Computed values

Within r2SCAN molecular dynamics, the recoil ejection of Hf from the surface of a-HfO2 with each replaced O exchanged for 2 F, 0.8 per nm², starting from the bare surface (kick along the outward normal to the Hf atom, which has 5 Hf-O and 1 Hf-F bonds to the surface and lies 1.08 Å below the highest atom, 1.19 nm² cell at 0 K, one trajectory after a recoil of 19.77 eV, the departing fragment being the kicked atoms with any ligands that hung on them, less any that have broken away) (remark: a learned potential made the glass) is found to have an E_kin,n of the outgoing fragment at 12.97 fs of 17.34 eV, an E_kin,n of the outgoing fragment at 23.71 fs of 14.62 eV, an E_kin,n of the outgoing fragment at 37.94 fs of 11.57 eV, an E_kin,n of the outgoing fragment at 51.05 fs of 10.14 eV, an E_kin,n of the outgoing fragment at 67.38 fs of 9.31 eV and an E_kin,n of the outgoing fragment at 84.94 fs of 5.05 eV.